Al2Fe7 (space group P-3m1), P = 9 GPa by PBEsol+DMFT → largest lasting moment of a d shell in the paramagnet 2.228 μB, largest instantaneous moment of a d shell 2.549 μB